Simulation summary

| Compound | Space group | Case | Method | Remark | Energy of substitution [eV] |
|---|---|---|---|---|---|
| intermetallic Ti3Mo3PtAl | R3, rhombohedral | Cd dopant on an Al site (CdAl), site fraction 1/4 | PET-OMAD-S (machine-learned potential) | - | 1.74 |
| FeSi-type RuSi | P213 | Li substituting for Ru, 1 in 16 | MS1 | doubtful: it includes the strain energy of another functional's geometry | 0.69 |
| SnSb2Te4 | R-3m, rhombohedral | Pd dopant on a Sb site (PdSb), site fraction 1/8 | HSE06 hybrid DFT | doubtful: it includes the strain energy of another functional's geometry | 0.38 |
| Ti2TaNbC4 (titanium tantalum niobium carbide) | P4mm, tetragonal | Hf dopant on a Ti site (HfTi) (site 1 of 2), site fraction 1/8 | DFT (PBEsol) | - | 0.13 |
| HfMoAs (hafnium molybdenum arsenide) | P31m, trigonal | Ga dopant on an As site (GaAs) (9-fold site), site fraction 1/9 | PET-MAD-S 1.6 (machine-learned potential) | - | 1.03 |
| strontium stannate (SrSnO3) | Imma, orthorhombic | Rb dopant on a Sr site (RbSr), site fraction 1/6 | HSE06 hybrid DFT | doubtful: it includes the strain energy of another functional's geometry | 6.11 |
| Co2HfSi2 (cobalt hafnium silicide) | I4/mmm, tetragonal | Cu dopant on a Si site (CuSi), site fraction 1/10 | AM05 | doubtful: it includes the strain energy of another functional's geometry | 2.41 |
| CdHgZnS3 (cadmium mercury zinc sulfide) | P2_1, monoclinic | In dopant on a Hg site (InHg), site fraction 1/6 | DFT (PBEsol) | - | -0.02 |
| delafossite copper indium oxide | R-3m, rhombohedral | Mn dopant on a Cu site (MnCu), site fraction 1/7 | r2SCAN meta-GGA | - | -0.62 |
| wurtz-stannite copper zinc silicon sulfide | - | I dopant on a S site (IS) (site 2 of 3), site fraction 1/16 | r2SCAN+D4 | - | 2.95 |
| intermetallic LaPd4Ag2 | I4/mmm, tetragonal | Au dopant on an Ag site (AuAg), site fraction 1/8 | MACE-MPA-0 (machine-learned potential) | - | -0.31 |
| Ag2HgSnS4 | Pmn21 | Bi substituting for Sn, 1 in 4 | vdW-DF2 | doubtful: it includes the strain energy of another functional's geometry | 1.09 |
| intermetallic BaMgPdAl | R3m, rhombohedral | Pb dopant on an Al site (PbAl), site fraction 1/8 | HSE06 hybrid DFT | doubtful: it includes the strain energy of another functional's geometry | -0.14 |
| nine-layer rhombohedral barium ruthenate | - | La dopant on a Ba site (LaBa) (site 2 of 2), site fraction 1/6 | r2SCAN+SOC | doubtful: it includes the strain energy of another functional's geometry | -1.18 |
| Mg14ZrAl | Amm2 | Au substituting for Mg (site 5 of 7), 1 in 28 | DFT (PBEsol) | - | -1.17 |
| SrV3O7 (strontium vanadium oxide) | Pmmn, orthorhombic | P dopant on an O site (P_O) (2-fold site), site fraction 1/28 | HSE06 hybrid DFT | - | 5.62 |
| purple plague (AuAl2) | Fm-3m, cubic | Ni dopant on an Al site (NiAl), site fraction 1/16 | WC | doubtful: it includes the strain energy of another functional's geometry | 1.30 |
| D022 tantalum trialuminide | I4/mmm, tetragonal | Re dopant on a Ta site (ReTa), site fraction 1/9 | r2SCAN+SOC | - | 1.03 |
| NbMoSi2C4 | P3m1, trigonal | P dopant on a Si site (PSi) (site 1 of 2), site fraction 1/8 | HSE06 hybrid DFT | - | 0.58 |
| intermetallic Ca2ZnGa3Al4 | P-4m2, tetragonal | Sn dopant on a Ga site (SnGa) (4-fold site), site fraction 1/12 | SevenNet-l3i5 (machine-learned potential) | - | 0.29 |
| intermetallic YNiSn | P31m, trigonal | As dopant on a Sn site (AsSn), site fraction 1/9 | r2SCAN meta-GGA | - | -0.36 |
| intermetallic LuPtAl | Pnma, orthorhombic | Zr dopant on a Lu site (ZrLu), site fraction 1/8 | vdW-DF | doubtful: it includes the strain energy of another functional's geometry | 0.54 |
| Pb3SnS4 (lead tin sulfide) | Pmn2_1, orthorhombic | Se dopant on a S site (SeS) (site 2 of 3), site fraction 1/16 | HSE06 hybrid DFT | doubtful: it includes the strain energy of another functional's geometry | 0.01 |
| LaCoBN | P4/nmm | Al substituting for B, 1 in 8 | SevenNet-l3i5 (machine-learned potential) | - | 1.04 |